{"formula": "Y solute atom in the Σ9 (221)/[1-10] symmetric tilt GB of face-centred cubic Cu", "case": "one impurity atom per 0.77 nm²", "xc": "PBEsol", "remark": "the same calculation in r2SCAN missed its lab check", "segregation energy from a substitutional site in bulk Cu (negative if bound) (most stable site) [eV]": -1.29}
{"formula": "Cl at the coincidence interface of Cu(111) with two sheets of 2H-MoS2", "case": "solute at the most open of the Cu sites, 1.04 nm² of interface per solute, matching 19:12 surface unit cells, rotated 6.6°, MoS2 at -0.2% and -0.2% strain", "xc": "r2SCAN+rVV10", "remark": "not checked against measurements; an idealized interface, with no sites tried inside the MoS2", "segregation energy from a substitutional site in bulk Cu (negative if bound) [eV]": -1.42}
{"formula": "chlorine at the coincidence-lattice interface of copper (111) with the (0001) face of β-phase Si3N4", "case": "most stable interstitial site that displaces no host atom, one solute atom per 0.50 nm², matched at 9:1 surface cells, rotated by 0°, Si3N4 strained by -0.3% and -0.3%", "xc": "r2SCAN", "remark": "not checked against measurements; an idealized interface, with no sites tried inside the Si3N4", "segregation energy from a substitutional site in bulk Cu (negative if bound) [eV]": -0.55}